DFT results

Crystal & Theory & Remark & Result \\
\hline
substitutional As at a top-layer Al site of the Al-terminated RuAl(100) surface & rev-vdW-DF2 & - & height h of As above the top atoms of the bare surface 0.32 Å; distance of As from the ideal lattice position 0.32 Å; minimum As–Ru interatomic distance 2.57 Å; minimum As–Al interatomic distance 3.05 Å; Bader net atomic charge Q(As) -0.18 e; maximum displacement of the host atoms 0.07 Å \\
substitutional As at the Mo site 4.6 Å below the Si-terminated (10-11) surface of hexagonal MoSi2 & rev-vdW-DF2 & - & height h of As above the top atoms of the bare surface -4.25 Å; distance of As from the ideal lattice position 0.60 Å; minimum As–Si interatomic distance 2.49 Å; minimum As–Mo interatomic distance 2.74 Å; Bader net atomic charge Q(As) -0.40 e; maximum displacement of the host atoms 0.36 Å \\
As substituting for one Rh atom at a depth of 2.3 Å in Al/Rh-terminated RhAl(110) & rev-vdW-DF2 & metastable, as a structure with a displaced host atom lies lower & height h of As above the top atoms of the bare surface -1.80 Å; distance of As from the ideal lattice position 0.46 Å; minimum As–Rh interatomic distance 2.60 Å; minimum As–Al interatomic distance 2.66 Å; Bader net atomic charge Q(As) -0.74 e; maximum displacement of the host atoms 0.48 Å \\
single As dopant replacing a host atom 2.2 Å under the Ti(0001) surface & rev-vdW-DF2 & magnetic, but relaxed without spin & height h of As above the top atoms of the bare surface -2.28 Å; distance of As from the ideal lattice position 0.12 Å; minimum As–Ti interatomic distance 2.73 Å; Bader net atomic charge Q(As) -1.64 e; maximum displacement of the host atoms 0.14 Å \\